## a-InGaZnO4 at a low density of 5.24 g/cm³, Ga atom (neighbours O at 1.88, 1.92, 1.94, 1.95 and 1.96 Å; nearest metal Zn at 2.80 Å), undefected host, quenched structure no. 2
HSE06 ΔSCF on r2SCAN geometries results
remark: not checked against measurements; a learned potential made the glass
E_B(Ga 2p) − ⟨E_B(Ga 2p, defect-free film)⟩: -0.52 eV

## beta-gallium sesquioxide (C2/m, No. 12), Pb at the Ga position, charge +1, on the Ga site with 6 O at 1.94 to 2.07 Å, atom: Ga with 4 O at 1.82 to 1.86 Å, 3.4 Å from the defect
r2SCAN ΔSCF results
remark: such values missed their lab check, which had only other elements
Ga 2p XPS chemical shift vs. the equivalent site in the defect-free crystal: 0.44 eV
ΔE_B(Ga 2p) relative to the perfect-crystal Ga site average: 0.48 eV
Ga 2p initial-state CLS vs. the equivalent site in defect-free bulk: 0.47 eV
final-state contribution to the Ga 2p core-level shift relative to the same site in the perfect crystal: -0.03 eV